DFT results

We ran r2SCAN+rVV10 on the reaction HfCp(NMe2)3 → C11H22HfN3* + H* (by C-H scission; HfCp(NMe2)3 = (cyclopentadienyl)tris(dimethylamido)hafnium) at a full inhibitor layer of ethanol (bound by EtOH → C2H5O* + ½ H2; 6.7 per nm²) on bare (110) face of tungsten (1.48 nm² of surface per supercell) (remark: an unconfirmed saddle) and found that its reacting C-H distance at the transition state is 1.87 angstrom, its reacting H-W distance at the transition state is 1.96 angstrom and its reacting C-W distance at the transition state is 3.60 angstrom.

When the reaction HfCp(NMe2)3 → C11H22HfN3* + H* (by C-H scission; HfCp(NMe2)3 = (cyclopentadienyl)tris(dimethylamido)hafnium) at a full inhibitor layer of C6H6 (bound by C6H6 → C6H6*; 2.5 per nm²), less one molecule per cell, on bare (0001) face of ruthenium (1.57 nm² of surface per supercell) is calculated with r2SCAN+rVV10 (remark: an unconfirmed saddle; the inhibitors move aside, over an unknown barrier), the reacting C-H distance at the transition state is 1.50 angstrom, the reacting H-Ru distance at the transition state is 1.67 angstrom and the reacting C-Ru distance at the transition state is 2.08 angstrom.

When the reaction SiH3(NiPr2) → C6H16NSi* + H* (by C-H scission; SiH3(NiPr2) = (diisopropylamino)silane) at a full inhibitor layer of aniline (bound by aniline → C6H6N* + ½ H2; 5.4 per nm²), less one molecule per cell, on bare Cu(111) (1.48 nm² cell) is calculated with r2SCAN+rVV10, the reacting C-H distance at the transition state is 1.81 angstrom, the reacting H-Cu distance at the transition state is 1.98 angstrom and the reacting C-Cu distance at the transition state is 2.19 angstrom.

We ran r2SCAN+rVV10 on the reaction Mo(PhEt)2 → C16H19Mo* + H* (by C-H scission; Mo(PhEt)2 = bis(ethylbenzene)molybdenum) at a full inhibitor layer of acetylacetone (enol) (bound by Hacac → C5H7O2* + ½ H2; 3.3 per nm²) on bare (110) face of molybdenum (1.54 nm² of surface per supercell) and found that its reacting C-H distance at the transition state is 1.55 angstrom, its reacting H-Mo distance at the transition state is 1.92 angstrom and its reacting C-Mo distance at the transition state is 2.71 angstrom.

We ran r2SCAN+rVV10 on the reaction Ru(tmm)(CO)3 → C7H5O3Ru* + H* (by C-H scission; Ru(tmm)(CO)3 = tricarbonyl(trimethylenemethane)ruthenium) at a full inhibitor layer of aniline (bound by aniline → C6H6N* + ½ H2; 2.0 per nm²), less one molecule per cell, on bare (0001) face of cobalt (1.47 nm² of surface per supercell) (remark: other bonds change too; the inhibitors move aside, over an unknown barrier) and found that its reacting C-H distance at the transition state is 1.72 angstrom, its reacting H-Co distance at the transition state is 1.53 angstrom and its reacting C-Co distance at the transition state is 1.93 angstrom.